Calculated properties

cubic gallium phosphide / MACE-MPA-0 (machine-learned potential) / longitudinal speed of sound in a polycrystal 5.810 km/s / transverse speed of sound in a polycrystal 3.209 km/s / elastic Debye temperature 386.5 K [expt.: longitudinal speed of sound 6.32 km/s (298 K), transverse speed of sound 3.75 km/s, Debye temperature 456 K (zincblende)]
cesium silver indium chloride double perovskite [#225] / DFT-PBEsol / longitudinal speed of sound in a polycrystal 3.440 km/s / transverse speed of sound in a polycrystal 1.716 km/s / elastic Debye temperature 189.0 K
orthorhombic In2Ga2SbP3 [#35] / MACE-MPA-0 (machine-learned potential) / longitudinal speed of sound in a polycrystal 4.636 km/s / transverse speed of sound in a polycrystal 2.475 km/s / elastic Debye temperature 278.4 K
zinc-blende CdSe [F-43m] / DFT-PBEsol / longitudinal speed of sound in a polycrystal 3.590 km/s / transverse speed of sound in a polycrystal 1.651 km/s / elastic Debye temperature 181.8 K [expt.: CdSe (P63mc): longitudinal speed of sound 3.63 km/s, Debye temperature 180 K; CdSe (hexagonal, class 6mm, P63mc): transverse speed of sound 1540 m/s (piezoelectrically stiffened shear mode v4D)]
cubic strontium titanate / SevenNet-0 (machine-learned potential) / longitudinal speed of sound in a polycrystal 7.756 km/s / transverse speed of sound in a polycrystal 4.463 km/s / elastic Debye temperature 639.8 K [expt.: longitudinal speed of sound 8.03 km/s (perovskite, isotropic aggregate value), transverse speed of sound 4.78 km/s (perovskite structure, polycrystal), Debye temperature 689.6 K (perovskite, cubic, 298 K, from elastic constants, Hill average of single-crystal constants, ultrasonic pulse)]
tetragonal Th2SiGeO8 [#119] / DFT (r2SCAN) / longitudinal speed of sound in a polycrystal 6.019 km/s / transverse speed of sound in a polycrystal 2.892 km/s / elastic Debye temperature 402.2 K
In2Ga3As2N3 [C2] / PET-MAD-S 1.6 (machine-learned potential) / longitudinal speed of sound in a polycrystal 5.419 km/s / transverse speed of sound in a polycrystal 2.995 km/s / elastic Debye temperature 386.6 K
monoclinic ordered Sn0.375Si0.375Ge0.25 [#8] / PET-MAD-S 1.6 (machine-learned potential) / longitudinal speed of sound in a polycrystal 4.591 km/s / transverse speed of sound in a polycrystal 2.557 km/s / elastic Debye temperature 285.4 K